Calculated properties

We ran r2SCAN with HSE06 band edges on Ga_Al in Al3GaN4 (Pm) (1a position (0.5, 0, 0.33), optimal growth conditions for forming this defect) and found that its energy of formation for net charge 0 with the electron chemical potential at the VBM is 0.06 eV.

We ran r2SCAN on palladium(II) disulfate (001) (P21/c) (O (out of SO3) termination above SO2 (out of SO3) and O, from the bulk band edges) and found that its IP is 8.07 eV.

We ran r2SCAN on neutral V_Pd in PdMgSr (Pnma) (μ_Pd at the Pd-rich limit) and found that its energy of formation is 1.75 eV.

When V_Mg in TiMgCu2S4 (I-42m) is calculated with r2SCAN with HSE06 band edges (remark: further charges may be stable), the 0–0 transition energy for electron capture starting from charge state 0 is 1.57 eV, the lattice reorganization energy λ (e⁻ capture, initial q = 0) is 1.91 eV, the average phonon energy for electron capture in charge state 0 is 16 meV, the lower limit of the Huang-Rhys parameter for electron capture at q = 0 is 122.2 and the classical barrier for nonradiative electron capture in the 0 charge state is 0.02 eV.

We ran r2SCAN+rVV10 with HSE06 band edges on Li_Mg in ZnMg3Te4 (P-43m) (remark: further charges may be stable) and found that its 0–0 transition energy for electron capture starting from charge state 0 is 2.26 eV, its lattice reorganization energy λ (e⁻ capture, initial q = 0) is 0.40 eV, its average phonon energy for electron capture in charge state 0 is 25 meV, its lower limit of the Huang-Rhys parameter for electron capture at q = 0 is 16.0, its classical barrier for nonradiative electron capture in the 0 charge state is 2.17 eV and its luminescence band maximum for radiative capture of an electron by the defect with charge 0 is 1.86 eV.

We ran r2SCAN on V4C3 (010) (Cmmm) (V2C2 termination above V2C) and found that its work function Φ is 3.99 eV.

When interstitial P diffusion in hafnia (polar orthorhombic, singly negative) is calculated with RPA+ on HSE06's orbitals (remark: this method missed its lab check), the barrier height for migration in the [1 0 0] direction is 0.69 eV.

When chalcopyrite SnMgP2 is calculated with r2SCAN, the minimum tin–phosphorus bond distance d_min is 2.52 Å and the minimum magnesium–phosphorus bond distance d_min is 2.55 Å.